formula & symmetry & system & method & remark & result \\
\hline
N diffusion along the Σ17 (530)[001] symmetric tilt grain boundary in bcc Mo & - & - & r2SCAN & this method missed its lab check & E(substitutional N) − E(most stable N state there) 1.19 eV; relative stability of the N interstitial (energy above the lowest-energy N state there) 0.00 eV \\
gaseous GeMe3(tBu) & - & name: (tert-butyl)trimethylgermane & G0W0@ωB97X-D3(BJ)//ωB97X-D3(BJ) & - & binding energy of the occupied level numbered 1 from the HOMO, degenerate sets counted once 9.3 eV; binding energy of the occupied level numbered 2 from the HOMO, degenerate sets counted once 10.4 eV; binding energy of the occupied level numbered 3 from the HOMO, degenerate sets counted once 11.7 eV; binding energy of the occupied level numbered 4 from the HOMO, degenerate sets counted once 13.0 eV; binding energy of the occupied level numbered 5 from the HOMO, degenerate sets counted once 13.5 eV; binding energy of the occupied level numbered 6 from the HOMO, degenerate sets counted once 13.8 eV \\
Si & - & Bi–F defect pair (Bi$_\text{Si}$–F$_\text{i}$), total spin moment of 0 μB in the +2 charge state and 1 μB in the +1 charge state & HISS & one charge is never the lowest (negative U); the pair isn't bound at some charges; such barriers missed their lab check, and real ones can be far lower & classical barrier for hole capture at charge state +1 (configuration-coordinate diagram) 0.45 eV \\
HCHO* → HCO* + H* on Rh(111) precovered with 6.0 Cl/nm² & - & surface cell area 1.01 nm² & optB88-vdW//rev-vdW-DF2 & the same calculation in rev-vdW-DF2 missed its lab check on clean surfaces' barriers & reaction barrier measured from the adsorbed reactant 0.30 eV; reverse barrier referenced to the products adsorbed separately 0.67 eV; ΔΔE_TS (covered − clean, each vs. gas phase) 0.48 eV \\
hydrolysis of the Si–O bond in the SiO$_{2}$ cluster model SiF$_{3}$-OSiH$_{3}$ by H2O in aqueous solution & - & microsolvated by 2 additional waters, in pure water, associative channel & ωB97M-V/SMD//B3LYP-D4 & this method missed its lab check & gas-phase electronic contribution to the activation free energy at 25 °C -4.4 kJ mol⁻¹; ΔΔG‡_solv (continuum model, 25 °C) -22.0 kJ mol⁻¹; zero-point energy contribution to the Gibbs free energy of activation at 25 °C 10.0 kJ mol⁻¹; thermal enthalpy correction to ΔG‡ (excluding ZPE) at 25 °C -4.5 kJ mol⁻¹; -TΔS term in the Gibbs free energy barrier at 25 °C 52.9 kJ mol⁻¹ \\
an O vacancy with 2 N in place of 2 O beside it near the interface of monoclinic HfO2(001) on amorphous SiO2 & - & 0.7 Å into the monoclinic HfO2 from interface 1 & TASK & one site in one model; the defect moves or rebonds away from this site; includes a wider rearrangement of the stack; the same calculation in HSE06 missed its lab check & -1/-2 transition energy with respect to the valence-band top of monoclinic HfO$_{2}$ 4.56 eV \\
MgO & Fm-3m & F on O's site next to interstitial H, charge 0, C3v symmetry, local vibrational mode: the highest of 2, 2-fold degenerate & r2SCAN & - & Δω$_{harm}$ (H→D at the defect) -458.5 cm^-1; harmonic H/D frequency ratio with the defect's H replaced by D 1.392 \\
amorphous In2O3 & - & O atom (neighbours In at 2.05 Å (which has 6 O), In at 2.14 Å (6 O), In at 2.24 Å (7 O), In at 2.57 Å (6 O)), defect-free, quenched sample 6, 1 eV broadening, energy scale calibrated to ZnO's measured peak & r2SCAN with a full core hole & such values missed their lab check; a learned potential made the glass & oxygen K-edge XAS onset (0.25 Mb cross-section threshold) 531.51 eV; absorption-weighted mean photon energy ⟨E⟩ at the O K edge from 528 to 548 eV 538.12 eV; E$_{peak}$ (O K-edge XAS, peak 1 of 2) 533.3 eV; O K-edge NEXAFS peak energy (2nd peak out of 2) 537.8 eV \\